Computed values

r²SCAN+U run on Fe4(OH)F7 in P1, no. 1 finished: V/N = 10.6 Å³/atom
r²SCAN+rVV10 run on Cd2Sb3I in C2/c finished: V/N = 32.9 Å³/atom
r2SCAN run on Li2LaCd in Fm-3m, no. 225 finished: V/N = 23.3 Å³/atom
r²SCAN+rVV10 run on KBSe2 in C2/c, no. 15 finished: V/N = 24.6 Å³/atom